Simulation summary

monoclinic Hf₈C₂O in C2/m
functional: anisotropic Eliashberg theory in r2SCAN
Tc within anisotropic Migdal-Eliashberg theory at the r2SCAN level: 0.0 K

trigonal Sc₃ZrTc₈ in P3m1
functional: anisotropic Eliashberg theory in r2SCAN
Tc within anisotropic Migdal-Eliashberg theory at the r2SCAN level: 24.1 K

In3S4 in C2/m
functional: anisotropic Eliashberg theory in r2SCAN
Tc within anisotropic Migdal-Eliashberg theory at the r2SCAN level: 3.0 K

rhombohedral Mo₃Re₂Tc₃ in R32
functional: anisotropic Eliashberg theory in r2SCAN
Tc within anisotropic Migdal-Eliashberg theory at the r2SCAN level: 14.5 K

orthorhombic AcZn₂ in Imma
functional: anisotropic Eliashberg theory in r2SCAN
Tc within anisotropic Migdal-Eliashberg theory at the r2SCAN level: 6.4 K

tetragonal Nb₂Ge in I4/mcm
functional: anisotropic Eliashberg theory in r2SCAN
Tc within anisotropic Migdal-Eliashberg theory at the r2SCAN level: 6.5 K
observed: Nb2Ge (phase not stated): superconducting temperature 1.9 K

Hf2NbC3 in P-3m1
functional: anisotropic Eliashberg theory in r2SCAN
Tc within anisotropic Migdal-Eliashberg theory at the r2SCAN level: 3.3 K

rhombohedral Ac₃ThBi₄ in R3̄m
functional: anisotropic Eliashberg theory in r2SCAN
Tc within anisotropic Migdal-Eliashberg theory at the r2SCAN level: 0.0 K